[r²SCAN] Pd3Cu7 (space group C2/m), -1.2% uniaxial strain along [001]: electronic DOS in a window of about ±0.2 eV centered on the Fermi energy = 0.296 states/eV per atom, energy difference ΔE with respect to the unstrained lattice = 1.050 meV per atom, uniaxial stress (tension positive) = -2.323 GPa
[PET-OMat-S (machine-learned potential)] hafnium platinum germanide Hf3Pt4Ge4 (space group Immm, orthorhombic): bulk elastic modulus = 167 GPa
[mTASK] NaSrHgBi (space group F-43m), -3% biaxial strain in the (001) plane: theoretical smallest direct gap = 1.350 eV
[r²SCAN] strontium selenide Sr4Se3 (space group R-3m, rhombohedral): atomic volume = 34.9 Å3/atom
[MACE-MPA-0 (machine-learned potential)] RbSeO4 (space group P-1, triclinic): atomic volume = 19.8 Å3/atom
[LDA] C5Br8F4N2O (space group C2/c, monoclinic): hole effective mass mh* harmonically averaged over directions = 2.470 m0
[GGA-PBEsol] CrPt4 intermetallic (space group P-1, triclinic), (100) biaxial strain, ε = -3.6%: atomic volume = 14.0 Å3/atom
[PET-OMat-S (machine-learned potential)] magnesium tin telluride Mg4SnTe5 (space group Imm2, orthorhombic): GH = 3.77 GPa, VRH-averaged elastic modulus E = 10.87 GPa, Poisson's ratio from the Hill-averaged bulk and shear moduli = 0.442, polycrystalline longitudinal elastic wave velocity vl = 3.067 km/s, transverse acoustic velocity vT in polycrystalline form = 0.988 km/s, Debye characteristic temperature from elastic data = 100.7 K
[CHGNet 0.3.0 (machine-learned potential)] NiGeF4 (space group Pmn21, orthorhombic): atomic volume = 14.3 Å3/atom
[BEEF-vdW] Y5Mo2Se12 (space group C2/m) (remark: doubtful: it includes the strain energy of another functional's geometry): ΔHf = -1.27 eV per atom
[r²SCAN] Ni2Cu3 intermetallic (space group Immm, orthorhombic), (100) biaxial strain, ε = -1% (remark: doubtful): atomic volume = 10.9 Å3/atom
[EAM (force field)] Co9AgCu2 intermetallic (space group P-1, triclinic): atomic volume = 11.8 Å3/atom
[MACE-MPA-0 (machine-learned potential)] W4Pd (space group Fmmm): GH = 72.67 GPa, VRH-averaged elastic modulus E = 202.1 GPa, Poisson's ratio from the Hill-averaged bulk and shear moduli = 0.391, polycrystalline longitudinal elastic wave velocity vl = 4.775 km/s, transverse acoustic velocity vT in polycrystalline form = 2.023 km/s, Debye characteristic temperature from elastic data = 271.7 K
[r²SCAN] scandium germanide ScGe3 (space group Cmcm, orthorhombic): atomic volume = 18.5 Å3/atom
[PET-MAD-S 1.6 (machine-learned potential)] cubic perovskite BaNbO3: bulk elastic modulus = 170 GPa
[r²SCAN] strontium palladium oxide Sr2PdO3 (space group Immm, orthorhombic): theoretical smallest direct gap = 0.888 eV